DFT results

At the harmonic transition-state theory on RPBE//rev-vdW-DF2 level, the reaction NH* + O* → OH* + N* on Ru(10-11) shows a base-10 logarithm of the per-site forward rate constant in s⁻¹ at 200 °C and unit coverages of -1.1, a base-10 logarithm of the per-site forward rate constant in s⁻¹ at 300 °C and unit coverages of 1.3, a base-10 logarithm of the per-site forward rate constant in s⁻¹ at 400 °C and unit coverages of 3.1 and a log10 of the reverse rate constant in s⁻¹ at 300 °C, per site at unit coverages of 5.7.
At the harmonic transition-state theory on RPBE//rev-vdW-DF2 level, CHCHCHCHCC* + O* -> CCHCHCHCC* + OH* on Mo (111) shows a base-10 logarithm of the per-site forward rate constant in s⁻¹ at 200 °C and unit coverages of 6.8, a base-10 logarithm of the per-site forward rate constant in s⁻¹ at 300 °C and unit coverages of 7.8, a base-10 logarithm of the per-site forward rate constant in s⁻¹ at 400 °C and unit coverages of 8.5 and a log10 of the reverse rate constant in s⁻¹ at 300 °C, per site at unit coverages of 7.0.
At the harmonic transition-state theory on RPBE//rev-vdW-DF2 level, the reaction SiF* + H* → HF* + Si* on Ni-terminated δ-Ni2Si(100) (axes b < a < c) shows a base-10 logarithm of the per-site forward rate constant in s⁻¹ at 200 °C and unit coverages of -8.4, a base-10 logarithm of the per-site forward rate constant in s⁻¹ at 300 °C and unit coverages of -4.7 and a base-10 logarithm of the per-site forward rate constant in s⁻¹ at 400 °C and unit coverages of -2.1.
According to harmonic transition-state theory on r2SCAN+rVV10//rev-vdW-DF2, the AlH(CH3)2* → AlH(CH3)* + CH3* reaction on aluminum-terminated γ-TiAl(110) (remark: the same calculation in rev-vdW-DF2 missed its lab check on barriers; only an estimate, as no saddle converged; the slab's lower magnetic state isn't used) has a decadic logarithm of the forward rate coefficient in s⁻¹ at 200 °C of 9.1, a decadic logarithm of the forward rate coefficient in s⁻¹ at 300 °C of 9.7, a decadic logarithm of the forward rate coefficient in s⁻¹ at 400 °C of 10.2, a log10 of the reverse rate constant in s⁻¹ at 300 °C, per site at unit coverages of 10.0 and a log10 of the reactive sticking coefficient at 300 °C of 0.0.
At the harmonic transition-state theory on r2SCAN+rVV10//rev-vdW-DF2 level, the reaction Mo((CH3)3CNH)(NH3)* → Mo((CH3)3CN)(NH3)* + H* on Mo/N-terminated β-Mo2N(001) (remark: the same calculation in rev-vdW-DF2 missed its lab check on barriers; the program warned about an electronic state; the barrier may be too low, as DFT didn't follow the whole path) shows a decadic logarithm of the forward rate coefficient in s⁻¹ at 200 °C of 3.0, a decadic logarithm of the forward rate coefficient in s⁻¹ at 300 °C of 4.8, a decadic logarithm of the forward rate coefficient in s⁻¹ at 400 °C of 6.1 and a log10 of the reverse rate constant in s⁻¹ at 300 °C, per site at unit coverages of 1.0.
At the harmonic transition-state theory on rev-vdW-DF2 level, Al(N(CH3)2)2 + IrCl(CO)3 → Al(N(CH3)2)2Cl + Ir(CO)3 (all species adsorbed, IrAl(110), Al/Ir termination) (remark: this method missed its lab check on barriers; a lower path, on which other bonds change too, may exist; only an estimate, as no saddle converged) shows a base-10 logarithm of the per-site forward rate constant in s⁻¹ at 200 °C and unit coverages of 8.6, a base-10 logarithm of the per-site forward rate constant in s⁻¹ at 300 °C and unit coverages of 9.6, a base-10 logarithm of the per-site forward rate constant in s⁻¹ at 400 °C and unit coverages of 10.2 and a log10 of the reverse rate constant in s⁻¹ at 300 °C, per site at unit coverages of 2.2.
At the harmonic transition-state theory on r2SCAN+rVV10//rev-vdW-DF2 level, the reaction ZrCl2* → ZrCl* + Cl* on Si-terminated ZrSi2(021) (axes c < a < b) (remark: the same calculation in rev-vdW-DF2 missed its lab check on barriers; the barrier may be too low, as DFT didn't follow the whole path) shows a decadic logarithm of the forward rate coefficient in s⁻¹ at 200 °C of 3.4, a decadic logarithm of the forward rate coefficient in s⁻¹ at 300 °C of 5.0, a decadic logarithm of the forward rate coefficient in s⁻¹ at 400 °C of 6.2 and a log10 of the reverse rate constant in s⁻¹ at 300 °C, per site at unit coverages of 5.3.
At the harmonic transition-state theory on optB88-vdW//rev-vdW-DF2 level, CH3CH* → CH3C* + H* on Rh(111) (remark: the same calculation in rev-vdW-DF2 missed its lab check on barriers) shows a decadic logarithm of the forward rate coefficient in s⁻¹ at 200 °C of 13.0, a decadic logarithm of the forward rate coefficient in s⁻¹ at 300 °C of 13.0, a decadic logarithm of the forward rate coefficient in s⁻¹ at 400 °C of 13.0 and a log10 of the reverse rate constant in s⁻¹ at 300 °C, per site at unit coverages of 5.8.
According to harmonic transition-state theory on RPBE//rev-vdW-DF2, the elementary step RhF5* + AlH3F* → RhHF5* + AlH2F* on Al/Rh-terminated RhAl(110) (remark: only an estimate, as no saddle converged; further bonds break past the saddle) has a base-10 logarithm of the per-site forward rate constant in s⁻¹ at 200 °C and unit coverages of -6.3, a base-10 logarithm of the per-site forward rate constant in s⁻¹ at 300 °C and unit coverages of -3.0 and a base-10 logarithm of the per-site forward rate constant in s⁻¹ at 400 °C and unit coverages of -0.8.
According to harmonic transition-state theory on rev-vdW-DF2, OSiO* → SiO* + O* on Co/Si-terminated CoSi(100) (remark: this method missed its lab check on barriers) has a decadic logarithm of the forward rate coefficient in s⁻¹ at 200 °C of 3.6, a decadic logarithm of the forward rate coefficient in s⁻¹ at 300 °C of 5.3, a decadic logarithm of the forward rate coefficient in s⁻¹ at 400 °C of 6.4 and a log10 of the reverse rate constant in s⁻¹ at 300 °C, per site at unit coverages of 10.0.
At the harmonic transition-state theory on RPBE//rev-vdW-DF2 level, the reaction Ru(cyclo[CH2CHCHCHCHCH])* → Ru* + cyclo[CH2CHCHCHCHCH]* on Ru/Si-terminated CsCl-type RuSi(110) (remark: a much lower path may exist; DFT didn't follow the whole path) shows a decadic logarithm of the forward rate coefficient in s⁻¹ at 200 °C of -12.5, a decadic logarithm of the forward rate coefficient in s⁻¹ at 300 °C of -8.3, a decadic logarithm of the forward rate coefficient in s⁻¹ at 400 °C of -5.3 and a log10 of the reverse rate constant in s⁻¹ at 300 °C, per site at unit coverages of 6.9.
According to harmonic transition-state theory on optB88-vdW//rev-vdW-DF2, loss of one Br atom from adsorbed SiBr2I2 to the surface, forming SiBrI2* and Br*, on Si-terminated NbSi2(10-12) (remark: the same calculation in rev-vdW-DF2 missed its lab check on barriers; further bonds break past the saddle) has a decadic logarithm of the forward rate coefficient in s⁻¹ at 200 °C of 12.0, a decadic logarithm of the forward rate coefficient in s⁻¹ at 300 °C of 12.1, a decadic logarithm of the forward rate coefficient in s⁻¹ at 400 °C of 12.2, a log10 of the reverse rate constant in s⁻¹ at 300 °C, per site at unit coverages of -1.0 and a log10 of the reactive sticking coefficient at 300 °C of 0.0.
According to harmonic transition-state theory on optB88-vdW//rev-vdW-DF2, the surface reaction CH3C(CH3)(O)NC(CH3)N_ads → CH3C(CH3)O_ads + CH3C(N)N_ads over Cu(111) (remark: the same calculation in rev-vdW-DF2 missed its lab check on barriers) has a decadic logarithm of the forward rate coefficient in s⁻¹ at 200 °C of 4.0, a decadic logarithm of the forward rate coefficient in s⁻¹ at 300 °C of 5.7, a decadic logarithm of the forward rate coefficient in s⁻¹ at 400 °C of 6.9 and a log10 of the reverse rate constant in s⁻¹ at 300 °C, per site at unit coverages of 11.1.
According to harmonic transition-state theory on rev-vdW-DF2, the reaction CH3CH2C* → CH3CHC* + H* on Si-terminated NiSi2(111) (remark: this method missed its lab check on barriers) has a decadic logarithm of the forward rate coefficient in s⁻¹ at 200 °C of 5.9, a decadic logarithm of the forward rate coefficient in s⁻¹ at 300 °C of 7.2, a decadic logarithm of the forward rate coefficient in s⁻¹ at 400 °C of 8.1 and a log10 of the reverse rate constant in s⁻¹ at 300 °C, per site at unit coverages of 6.0.
According to harmonic transition-state theory on RPBE//rev-vdW-DF2, CH3N_ads → CH2N_ads + H_ads on silicon-terminated tetragonal MoSi2(112) (remark: the surface itself rearranges; the barrier may be too low, as DFT didn't follow the whole path) has a decadic logarithm of the forward rate coefficient in s⁻¹ at 200 °C of -1.2, a decadic logarithm of the forward rate coefficient in s⁻¹ at 300 °C of 1.3, a decadic logarithm of the forward rate coefficient in s⁻¹ at 400 °C of 3.0 and a log10 of the reverse rate constant in s⁻¹ at 300 °C, per site at unit coverages of 2.5.
At the harmonic transition-state theory on rev-vdW-DF2 level, the reaction Me-amd* → CH3NC(CH3)NCH2* + H* on Ni/Si-terminated NiSi(111) (Me-amd: N,N'-dimethylacetamidinate) (remark: this method missed its lab check on barriers) shows a decadic logarithm of the forward rate coefficient in s⁻¹ at 200 °C of 0.0, a decadic logarithm of the forward rate coefficient in s⁻¹ at 300 °C of 2.3, a decadic logarithm of the forward rate coefficient in s⁻¹ at 400 °C of 3.9 and a log10 of the reverse rate constant in s⁻¹ at 300 °C, per site at unit coverages of 0.7.